DFT results

At the r2SCAN level, PdRhLa$_2$ [C2/m, #12] shows an interband ε2 (0.5 eV) of 25, an interband ε2 (0.75 eV) of 16, an interband ε2 (1 eV) of 24, an interband ε2 (1.25 eV) of 22, an interband ε2 (1.5 eV) of 20 and an interband ε2 (2 eV) of 22.
According to r2SCAN, AlCoTi [P6$_3$/mmc, #194] has an interband ε2 (0.5 eV) of 23, an interband ε2 (0.75 eV) of 32, an interband ε2 (1 eV) of 30, an interband ε2 (1.25 eV) of 32, an interband ε2 (1.5 eV) of 27 and an interband ε2 (2 eV) of 29.
According to r2SCAN, La2MgSn8 [P4/mmm] has an interband ε2 (3 eV) of 11 and an interband ε2 (5 eV) of 6.1.
According to r2SCAN, SrCu5Au7 [Imm2] has an interband ε2 (3 eV) of 8.5 and an interband ε2 (5 eV) of 4.4.
At the r2SCAN level, Al$_3$ZnAu$_4$Ca$_2$ [P$\bar{4}$m2, #115] shows an interband ε2 (3 eV) of 6.0 and an interband ε2 (5 eV) of 5.6.
According to r2SCAN, AuTi4N3 [P63/mmc] has an interband ε2 (0.5 eV) of 89, an interband ε2 (0.75 eV) of 80, an interband ε2 (1 eV) of 53, an interband ε2 (1.25 eV) of 40, an interband ε2 (1.5 eV) of 31 and an interband ε2 (2 eV) of 21.
According to r2SCAN, YRuIrSi2 [I-4m2] has an interband ε2 (0.5 eV) of 11, an interband ε2 (0.75 eV) of 24, an interband ε2 (1 eV) of 26, an interband ε2 (1.25 eV) of 13, an interband ε2 (1.5 eV) of 9.4 and an interband ε2 (2 eV) of 15.
At the r2SCAN level, Ga$_2$ZnRh$_4$Ni [P4/mmm, #123] shows an interband ε2 (0.5 eV) of 27, an interband ε2 (0.75 eV) of 26, an interband ε2 (1 eV) of 41, an interband ε2 (1.25 eV) of 33, an interband ε2 (1.5 eV) of 30 and an interband ε2 (2 eV) of 24.